First-principles data

According to DFT-r2SCAN, SrCaNi4F12 (strontium calcium nickel fluoride) [C2/m] (+2% equibiaxial strain in (001)) has a net magnetization of 0.44 μB/atom.
At the DFT-r2SCAN level, Ga4InAs3P2 [R3m] shows a reciprocal of the direction-averaged inverse hole effective mass of 0.186 m0.